Calculated properties

Compound; Space group; System; Method; Remark; Result
Cu3AsS4; Pmn21; +0.5% biaxial strain in the (100) plane; r2SCAN; -; "energy relative to the unstrained structure 0.432 meV atom⁻¹; average in-plane stress (σ_xx + σ_yy)/2 (tensile > 0) 0.765 GPa"
Ta2NiAl3; P63/mmc; -; HSE06; -; compression modulus 181 GPa
La2CuAg; No. 160; -; PET-OMat-S (machine-learned potential); -; atomic volume 29 Å³ per atom
L12 Ni3Co; -; -; HSE06; -; atomic volume 11 Å³ per atom
ScIn2GaO6; No. 187; -; PBEsol; -; "G_VRH 67.23 GPa; Young's modulus (Voigt–Reuss–Hill average) 178.7 GPa; elastic stiffness constant C11 267.9 GPa; elastic stiffness constant C12 160.5 GPa; elastic stiffness constant C13 113.8 GPa"
In2Ga5AlN8; P3m1; -; MS0; -; computed E_g^dir 0.524 eV
Cd2Mg2STe3; Pmm2; -; LDA; -; computed E_g^dir 1.173 eV
YBiV2O8; No. 119; -; r2SCAN; -; atomic volume 14 Å³ per atom
ZrMoC2; P63/mmc; -; PBEsol; -; D(E) averaged from about 0.2 eV below to about 0.2 eV above E_F 0.037 states/eV per atom
LuLaC2; R-3m; -; MS0; doubtful: it includes the strain energy of another functional's geometry; enthalpy of formation 0.2 eV per atom
MgLa2Zn; No. 123; -; PBEsol; -; "lowest optical-branch frequency at the BZ center (negative for an imaginary mode) 84.51 cm-1; phonon-limited basal-plane resistivity at 300 K 60.16 μΩ·cm; phonon-induced electrical resistivity in the c direction at 300 K 35.81 μΩ·cm; electron-phonon mass enhancement parameter λ 0.522; electronic MFP λ_e (T = 300 K) 3.538 nm"
Li2HfBr6; No. 148; -; SCAN; doubtful: it includes the strain energy of another functional's geometry; enthalpy of formation -1.8 eV per atom
In4AlN5; No. 119; -; GW (G₀W₀@r2SCAN); -; computed E_g^dir 0.616 eV
Hf2ZrWN4; No. 25; -; PBEsol; -; Debye temperature Θ_D from the average sound velocity 535.8 K
HfTaO4; No. 109; -; r2SCAN; -; atomic volume 12 Å³ per atom
Rh2ZnAl; No. 123; -; HSE06; -; "D(E) averaged from about 0.2 eV below to about 0.2 eV above E_F 0.239 states/eV per atom; mean carrier speed at the Fermi energy 8.521 10⁵ m/s; G_VRH 106.4 GPa; Young's modulus (Voigt–Reuss–Hill average) 271.5 GPa; elastic stiffness constant C11 335.2 GPa; elastic stiffness constant C12 137.2 GPa"